DFT results

Within r2SCAN+U and HSE06, triclinic Co$_{2}$B$_{2}$O$_{5}$ in P$\bar{1}$, No. 2 is found to have an electronic permittivity of 3.26, an ionic permittivity of 4.49, a refractive index of 1.80, a birefringence of 0.101, a reflectance below the gap of 0.082 and an electronic polarisability of 8.98 Å³ per formula unit. Experiment gives it a refractive index of 1.86 (at 589 nm, greatest principal value). trigonal BaPtTeO$_{6}$ in P312, No. 149 was studied in r²SCAN, where its electronic permittivity equals 4.02, its ionic permittivity equals 5.27, its refractive index equals 2.01, its birefringence equals 0.337, its reflectance below the gap equals 0.112 and its electronic polarisability equals 16.7 Å³ per formula unit.